Within r2SCAN+U, Fe5O8 (#96) is found to have an atomic volume of 11.2 Å³ per atom.